Relaxed structures from a DFT study of Ru(EtCp)2 adsorbed on Ge(100)-(2×1), with one OH and one H on each dimer, and every OH on the same side of the row

They can include metastable forms and reference structures, such as a clean host or a free molecule. Learned potentials proposed many of the starting structures, and made any amorphous part.

A slab (C14Ge56H42O4Ru), relaxed in r2SCAN+rVV10 with the first 32 atoms held:
117
Lattice="11.3135 0 0 0 11.3135 0 0 0 35" pbc="T T F"
H 3.679 0.85 5.012
H 9.329 0.845 5
H 4.81 1.982 5.005
H 10.466 1.981 5.005
H 0.845 3.673 5
H 6.507 3.678 5.011
H 1.98 4.81 5.005
H 7.639 4.811 5.005
H 3.673 6.502 5
H 9.335 6.507 5.012
H 4.809 7.638 5.005
H 10.467 7.639 5.005
H 0.85 9.335 5.012
H 6.502 9.33 5
H 1.982 10.467 5.005
H 7.637 10.466 5.005
Ge 2.828 0 5.94
Ge 8.485 0 5.94
Ge 0 2.828 5.94
Ge 5.657 2.828 5.94
Ge 2.828 5.657 5.94
Ge 8.485 5.657 5.94
Ge 0 8.485 5.94
Ge 5.657 8.485 5.94
Ge 1.414 1.414 7.354
Ge 7.071 1.414 7.354
Ge 4.243 4.243 7.354
Ge 9.899 4.243 7.354
Ge 1.414 7.071 7.354
Ge 7.071 7.071 7.354
Ge 4.243 9.899 7.354
Ge 9.899 9.899 7.354
Ge 11.291 0.023 8.756
Ge 2.806 2.849 8.758
Ge 8.499 2.815 8.765
Ge 0.02 5.636 8.761
Ge 5.641 5.676 8.762
Ge 2.856 8.46 8.759
Ge 8.464 8.504 8.759
Ge 5.676 11.293 8.761
Ge 4.24 1.418 10.09
Ge 7.07 4.251 10.111
Ge 9.897 7.069 10.093
Ge 1.42 9.903 10.075
Ge 9.895 1.414 10.243
Ge 1.417 4.242 10.249
Ge 7.064 9.889 10.248
Ge 4.254 7.067 10.254
Ge 0.015 8.485 11.437
Ge 5.645 2.83 11.468
Ge 8.488 5.669 11.486
Ge 2.836 11.303 11.451
Ge 11.312 2.825 11.696
Ge 2.841 5.651 11.704
Ge 5.665 8.476 11.724
Ge 8.477 11.308 11.69
Ge 1.486 1.337 12.987
Ge 6.985 1.47 12.993
Ge 4.315 4.174 13.037
Ge 9.836 4.305 13.012
Ge 1.361 7.151 12.984
Ge 9.977 9.827 12.974
Ge 4.166 9.966 13.011
Ge 7.148 7.002 13.063
Ge 7.98 3.303 14.249
Ge 10.845 6.159 14.246
Ge 0.532 10.781 14.234
Ge 5.132 0.508 14.271
Ge 3.348 2.287 14.259
Ge 6.212 5.095 14.294
Ge 9.092 7.95 14.255
Ge 2.309 8.998 14.274
H 5.502 0.131 15.714
H 8.334 2.909 15.688
H 11.24 5.846 15.696
H 2.669 8.624 15.72
O 0.097 0.044 15.89
O 2.87 2.776 15.924
O 5.757 5.6 15.947
O 8.896 8.575 15.939
H 8.668 5.278 16.231
H 2.237 2.145 16.289
H 10.787 10.745 16.301
H 6.203 5.07 16.633
H 8.819 7.849 16.573
H 7.861 0.929 16.727
H 5.829 2.685 16.669
H 10.223 2.947 16.777
H 0.175 4.095 17.145
C 8.74 5.304 17.309
C 10.656 3.535 17.593
C 6.064 2.744 17.722
H 7.769 9.968 17.682
C 7.829 0.82 17.815
H 7.218 6.859 17.875
H 6.181 10.718 17.871
C 9.634 4.507 18.099
H 8.866 0.866 18.16
H 0.511 1.825 18.218
C 7.981 6.157 18.178
C 7.227 10.773 18.179
C 7.037 1.945 18.401
H 4.62 4.289 18.447
C 11.205 2.604 18.666
C 5.41 3.588 18.67
Ru 7.548 4.072 18.656
H 10.394 2.116 19.21
H 7.263 10.61 19.259
H 0.503 3.146 19.39
C 9.408 4.876 19.465
C 8.4 5.886 19.515
C 6.976 2.309 19.786
C 5.974 3.316 19.952
H 9.913 4.453 20.32
H 8.017 6.358 20.407
H 7.582 1.884 20.573
H 5.697 3.789 20.882

A slab (C14Ge56H42O4Ru), relaxed in r2SCAN+rVV10 with the first 32 atoms held:
117
Lattice="11.3135 0 0 0 11.3135 0 0 0 35" pbc="T T F"
H 3.679 0.85 5.012
H 9.329 0.845 5
H 4.81 1.982 5.005
H 10.466 1.981 5.005
H 0.845 3.673 5
H 6.507 3.678 5.011
H 1.98 4.81 5.005
H 7.639 4.811 5.005
H 3.673 6.502 5
H 9.335 6.507 5.012
H 4.809 7.638 5.005
H 10.467 7.639 5.005
H 0.85 9.335 5.012
H 6.502 9.33 5
H 1.982 10.467 5.005
H 7.637 10.466 5.005
Ge 2.828 0 5.94
Ge 8.485 0 5.94
Ge 0 2.828 5.94
Ge 5.657 2.828 5.94
Ge 2.828 5.657 5.94
Ge 8.485 5.657 5.94
Ge 0 8.485 5.94
Ge 5.657 8.485 5.94
Ge 1.414 1.414 7.354
Ge 7.071 1.414 7.354
Ge 4.243 4.243 7.354
Ge 9.899 4.243 7.354
Ge 1.414 7.071 7.354
Ge 7.071 7.071 7.354
Ge 4.243 9.899 7.354
Ge 9.899 9.899 7.354
Ge 11.292 0.025 8.759
Ge 2.806 2.848 8.762
Ge 8.51 2.821 8.759
Ge 0.008 5.63 8.761
Ge 5.639 5.68 8.762
Ge 2.861 8.472 8.755
Ge 8.461 8.504 8.764
Ge 5.668 11.285 8.76
Ge 4.232 1.401 10.094
Ge 7.088 4.263 10.098
Ge 9.882 7.056 10.099
Ge 1.437 9.917 10.078
Ge 9.899 1.425 10.246
Ge 1.401 4.235 10.249
Ge 4.253 7.082 10.25
Ge 7.058 9.89 10.254
Ge 5.698 2.792 11.417
Ge 0.05 8.454 11.396
Ge 2.809 0.018 11.501
Ge 8.458 5.685 11.525
Ge 8.479 0.003 11.677
Ge 11.302 2.83 11.728
Ge 2.826 5.661 11.67
Ge 5.653 8.486 11.745
Ge 4.338 4.161 12.888
Ge 10.005 9.81 12.869
Ge 7.012 1.478 13.02
Ge 9.814 4.318 13.035
Ge 1.361 7.142 12.996
Ge 4.153 9.977 13.033
Ge 1.452 1.353 13.085
Ge 7.116 7.022 13.137
Ge 3.409 2.345 14.207
Ge 9.107 8.01 14.227
Ge 5.134 0.527 14.27
Ge 7.962 3.336 14.3
Ge 6.132 5.066 14.275
Ge 10.824 6.173 14.262
Ge 2.298 8.996 14.288
Ge 0.479 10.733 14.253
H 5.454 0.206 15.735
H 8.319 2.956 15.747
H 11.218 5.831 15.709
H 2.651 8.611 15.734
O 3.22 3.116 15.84
O 9.041 8.881 15.796
O 5.469 5.345 15.922
H 6.328 8.978 15.931
O 11.192 11.1 15.901
H 4.738 4.722 16.065
H 10.474 10.478 16.105
H 2.847 2.518 16.497
H 8.52 8.451 16.511
H 7.995 10.969 16.496
H 8.918 6.148 16.796
C 6.15 9.025 16.997
H 4.638 7.411 17.312
H 7.046 0.703 17.534
H 10.704 8.257 17.463
C 7.658 11.104 17.527
C 5.228 8.216 17.724
C 8.638 6.344 17.822
C 6.771 9.955 17.898
H 9.452 0.845 18.128
H 6.846 5.037 18.086
H 0.442 6.049 18.083
H 9.496 10.414 18.417
C 8.859 11.298 18.442
C 7.561 5.719 18.519
Ru 7.219 7.864 18.524
C 10.655 7.88 18.488
H 1.463 7.413 18.551
C 0.508 6.919 18.739
C 9.338 7.212 18.728
C 5.274 8.633 19.088
H 10.75 8.746 19.149
C 6.229 9.691 19.197
H 8.551 0.142 19.478
H 0.503 6.56 19.769
C 7.581 6.2 19.863
H 4.702 8.21 19.9
C 8.665 7.122 19.986
H 6.481 10.22 20.103
H 6.887 5.928 20.643
H 8.951 7.652 20.883

A slab (C14Ge56H42O4Ru), relaxed in r2SCAN+rVV10 with the first 32 atoms held:
117
Lattice="11.3135 0 0 0 11.3135 0 0 0 35" pbc="T T F"
H 3.679 0.85 5.012
H 9.329 0.845 5
H 4.81 1.982 5.005
H 10.466 1.981 5.005
H 0.845 3.673 5
H 6.507 3.678 5.011
H 1.98 4.81 5.005
H 7.639 4.811 5.005
H 3.673 6.502 5
H 9.335 6.507 5.012
H 4.809 7.638 5.005
H 10.467 7.639 5.005
H 0.85 9.335 5.012
H 6.502 9.33 5
H 1.982 10.467 5.005
H 7.637 10.466 5.005
Ge 2.828 0 5.94
Ge 8.485 0 5.94
Ge 0 2.828 5.94
Ge 5.657 2.828 5.94
Ge 2.828 5.657 5.94
Ge 8.485 5.657 5.94
Ge 0 8.485 5.94
Ge 5.657 8.485 5.94
Ge 1.414 1.414 7.354
Ge 7.071 1.414 7.354
Ge 4.243 4.243 7.354
Ge 9.899 4.243 7.354
Ge 1.414 7.071 7.354
Ge 7.071 7.071 7.354
Ge 4.243 9.899 7.354
Ge 9.899 9.899 7.354
Ge 11.291 0.02 8.757
Ge 2.809 2.849 8.758
Ge 8.504 2.809 8.761
Ge 0.013 5.645 8.765
Ge 5.637 5.677 8.758
Ge 2.848 8.463 8.761
Ge 8.464 8.507 8.762
Ge 5.684 11.287 8.759
Ge 4.252 1.413 10.081
Ge 7.075 4.25 10.093
Ge 9.894 7.083 10.109
Ge 1.408 9.898 10.088
Ge 9.895 1.406 10.246
Ge 1.413 4.246 10.242
Ge 4.25 7.071 10.248
Ge 7.073 9.894 10.258
Ge 2.842 11.303 11.437
Ge 5.673 2.817 11.45
Ge 8.479 5.664 11.476
Ge 0.001 8.497 11.482
Ge 11.311 2.826 11.685
Ge 2.831 5.659 11.694
Ge 5.662 8.476 11.717
Ge 8.489 11.307 11.716
Ge 1.492 1.337 12.963
Ge 7.001 1.481 13.014
Ge 4.315 4.16 12.979
Ge 9.831 4.305 12.994
Ge 1.355 7.144 13.008
Ge 4.166 9.968 13
Ge 7.137 6.996 13.055
Ge 9.961 9.828 13.056
Ge 3.365 2.285 14.221
Ge 5.134 0.507 14.257
Ge 7.987 3.338 14.268
Ge 6.183 5.086 14.26
Ge 10.835 6.133 14.258
Ge 9.069 7.89 14.29
Ge 2.315 9 14.277
Ge 0.563 10.804 14.254
H 5.494 0.115 15.698
H 8.385 2.993 15.71
H 11.191 5.772 15.707
H 2.681 8.633 15.724
H 8.469 11.098 15.823
O 0.324 0.187 15.9
O 2.973 2.848 15.889
O 5.71 5.524 15.941
H 5.396 8.745 15.95
O 8.875 8.145 16.048
H 4.929 5.027 16.212
H 2.278 2.303 16.278
H 8.144 8.728 16.32
H 10.9 11.113 16.387
H 6.783 1.577 16.914
C 8.308 11.255 16.883
C 5.447 8.866 17.022
H 3.983 10.514 17.43
C 7.421 0.901 17.459
H 6.91 7.29 17.608
C 4.695 9.794 17.804
C 6.252 8.09 17.909
H 9.682 9.765 17.855
C 8.967 10.569 17.957
Ru 6.821 10.206 18.095
H 5.608 2.875 18.498
C 7.514 0.816 18.882
H 4.805 1.413 19.07
C 6.012 8.533 19.247
C 5.043 9.587 19.174
C 8.475 11.111 19.183
C 5.47 2.228 19.366
H 8.004 6.566 19.598
C 6.8 1.682 19.872
H 8.681 8.153 19.945
H 4.644 10.129 20.02
H 7.457 2.519 20.138
H 4.973 2.818 20.137
H 8.773 10.806 20.175
C 7.999 7.386 20.317
C 6.598 7.957 20.498
H 6.648 1.111 20.793
H 5.929 7.168 20.863
H 8.388 7.003 21.261
H 6.604 8.732 21.271

A slab (C14Ge56H42O4Ru), relaxed in r2SCAN+rVV10 with the first 32 atoms held:
117
Lattice="11.3135 0 0 0 11.3135 0 0 0 35" pbc="T T F"
H 3.679 0.85 5.012
H 9.329 0.845 5
H 4.81 1.982 5.005
H 10.466 1.981 5.005
H 0.845 3.673 5
H 6.507 3.678 5.011
H 1.98 4.81 5.005
H 7.639 4.811 5.005
H 3.673 6.502 5
H 9.335 6.507 5.012
H 4.809 7.638 5.005
H 10.467 7.639 5.005
H 0.85 9.335 5.012
H 6.502 9.33 5
H 1.982 10.467 5.005
H 7.637 10.466 5.005
Ge 2.828 0 5.94
Ge 8.485 0 5.94
Ge 0 2.828 5.94
Ge 5.657 2.828 5.94
Ge 2.828 5.657 5.94
Ge 8.485 5.657 5.94
Ge 0 8.485 5.94
Ge 5.657 8.485 5.94
Ge 1.414 1.414 7.354
Ge 7.071 1.414 7.354
Ge 4.243 4.243 7.354
Ge 9.899 4.243 7.354
Ge 1.414 7.071 7.354
Ge 7.071 7.071 7.354
Ge 4.243 9.899 7.354
Ge 9.899 9.899 7.354
Ge 11.293 0.024 8.761
Ge 2.805 2.848 8.761
Ge 8.511 2.821 8.759
Ge 0.007 5.631 8.761
Ge 5.638 5.682 8.763
Ge 2.86 8.472 8.756
Ge 8.461 8.503 8.763
Ge 5.669 11.282 8.758
Ge 4.229 1.395 10.087
Ge 7.089 4.265 10.098
Ge 9.88 7.056 10.1
Ge 1.436 9.915 10.083
Ge 9.901 1.426 10.246
Ge 1.399 4.236 10.247
Ge 4.252 7.083 10.252
Ge 7.057 9.886 10.253
Ge 5.697 2.787 11.402
Ge 0.048 8.45 11.402
Ge 2.81 0.017 11.503
Ge 8.458 5.687 11.53
Ge 8.48 0 11.672
Ge 11.303 2.834 11.73
Ge 2.82 5.663 11.669
Ge 5.653 8.485 11.75
Ge 4.337 4.154 12.869
Ge 10.002 9.81 12.871
Ge 7.01 1.476 13.004
Ge 9.817 4.323 13.04
Ge 1.356 7.139 13.006
Ge 4.156 9.979 13.037
Ge 1.454 1.355 13.085
Ge 7.114 7.02 13.146
Ge 3.415 2.343 14.201
Ge 9.101 8.021 14.242
Ge 5.144 0.528 14.273
Ge 7.96 3.329 14.284
Ge 6.125 5.049 14.264
Ge 10.815 6.18 14.28
Ge 2.297 9 14.286
Ge 0.478 10.735 14.252
H 5.495 0.214 15.734
H 8.306 2.945 15.732
H 11.197 5.839 15.731
H 2.644 8.623 15.735
H 6.204 8.67 15.722
O 3.224 3.134 15.828
O 9.027 8.897 15.813
O 5.432 5.268 15.907
O 11.189 11.085 15.902
H 4.7 4.637 16.015
H 10.467 10.462 16.092
H 2.848 2.546 16.491
H 8.511 8.448 16.516
H 8.472 5.762 16.581
C 6.009 8.764 16.781
H 4.439 7.223 17.113
H 7.414 10.389 17.416
C 5.046 8.016 17.519
C 8.339 6.028 17.62
C 6.648 9.676 17.681
H 9.959 7.535 17.97
H 6.611 4.757 18.227
Ru 7.029 7.624 18.343
C 9.125 6.969 18.358
C 7.364 5.478 18.502
H 3.063 6.472 18.922
C 5.08 8.454 18.881
C 6.075 9.482 18.973
H 4.513 5.864 19.716
C 8.634 7.014 19.702
H 10.639 9.012 19.739
C 7.549 6.083 19.782
C 3.681 6.563 19.817
H 9.049 9.755 19.892
H 6.335 10.022 19.872
C 4.193 7.987 19.992
H 3.337 8.672 20.059
C 9.793 9.15 20.414
H 6.966 5.883 20.67
H 3.073 6.26 20.67
C 9.194 7.815 20.836
H 4.733 8.082 20.938
H 9.961 7.215 21.342
H 10.15 9.709 21.281
H 8.4 7.976 21.572

A slab (C14Ge56H42O4Ru), relaxed in r2SCAN+rVV10 with the first 32 atoms held:
117
Lattice="11.3135 0 0 0 11.3135 0 0 0 35" pbc="T T F"
H 3.679 0.85 5.012
H 9.329 0.845 5
H 4.81 1.982 5.005
H 10.466 1.981 5.005
H 0.845 3.673 5
H 6.507 3.678 5.011
H 1.98 4.81 5.005
H 7.639 4.811 5.005
H 3.673 6.502 5
H 9.335 6.507 5.012
H 4.809 7.638 5.005
H 10.467 7.639 5.005
H 0.85 9.335 5.012
H 6.502 9.33 5
H 1.982 10.467 5.005
H 7.637 10.466 5.005
Ge 2.828 0 5.94
Ge 8.485 0 5.94
Ge 0 2.828 5.94
Ge 5.657 2.828 5.94
Ge 2.828 5.657 5.94
Ge 8.485 5.657 5.94
Ge 0 8.485 5.94
Ge 5.657 8.485 5.94
Ge 1.414 1.414 7.354
Ge 7.071 1.414 7.354
Ge 4.243 4.243 7.354
Ge 9.899 4.243 7.354
Ge 1.414 7.071 7.354
Ge 7.071 7.071 7.354
Ge 4.243 9.899 7.354
Ge 9.899 9.899 7.354
Ge 11.293 0.025 8.761
Ge 2.805 2.848 8.761
Ge 8.511 2.821 8.76
Ge 0.007 5.63 8.761
Ge 5.638 5.681 8.763
Ge 2.861 8.472 8.756
Ge 8.462 8.503 8.763
Ge 5.67 11.282 8.758
Ge 4.23 1.396 10.088
Ge 7.09 4.266 10.098
Ge 9.881 7.056 10.1
Ge 1.437 9.915 10.082
Ge 9.902 1.427 10.247
Ge 1.4 4.235 10.247
Ge 4.252 7.082 10.252
Ge 7.058 9.887 10.253
Ge 5.697 2.788 11.403
Ge 0.049 8.45 11.4
Ge 2.811 0.018 11.503
Ge 8.458 5.687 11.532
Ge 8.482 0.001 11.671
Ge 11.304 2.834 11.733
Ge 2.821 5.661 11.671
Ge 5.654 8.484 11.748
Ge 4.338 4.153 12.872
Ge 10.005 9.811 12.869
Ge 7.013 1.476 13.003
Ge 9.818 4.324 13.043
Ge 1.356 7.139 13.005
Ge 4.158 9.978 13.036
Ge 1.455 1.354 13.089
Ge 7.113 7.02 13.147
Ge 3.419 2.339 14.204
Ge 9.098 8.027 14.241
Ge 5.15 0.525 14.272
Ge 7.962 3.329 14.286
Ge 6.126 5.049 14.267
Ge 10.815 6.184 14.282
Ge 2.3 8.998 14.285
Ge 0.48 10.732 14.253
H 5.504 0.207 15.733
H 8.307 2.943 15.734
H 11.204 5.841 15.73
H 2.649 8.62 15.733
O 3.231 3.124 15.833
H 6.196 8.71 15.779
O 9.015 8.912 15.806
O 5.439 5.265 15.912
O 11.19 11.077 15.903
H 4.709 4.632 16.022
H 10.459 10.463 16.086
H 2.861 2.532 16.496
H 8.478 5.762 16.532
H 8.508 8.46 16.513
C 6.015 8.772 16.843
H 4.465 7.207 17.162
H 7.419 10.392 17.5
C 8.373 6.018 17.578
C 5.072 7.995 17.577
C 6.663 9.665 17.756
H 9.994 7.53 17.901
H 6.67 4.729 18.216
C 9.173 6.955 18.305
Ru 7.074 7.598 18.356
C 7.425 5.452 18.48
H 3.133 6.39 18.975
C 5.129 8.395 18.95
C 6.115 9.43 19.052
H 4.604 5.774 19.724
C 8.72 6.982 19.662
H 10.7 9.004 19.657
C 7.642 6.043 19.761
C 3.768 6.462 19.86
H 9.11 9.727 19.878
H 6.387 9.947 19.961
C 4.271 7.886 20.066
H 3.411 8.559 20.177
C 9.877 9.122 20.364
H 7.085 5.83 20.662
H 3.18 6.129 20.716
C 9.306 7.774 20.788
H 4.833 7.954 21.002
H 10.258 9.672 21.226
H 10.095 7.179 21.264
H 8.534 7.919 21.549
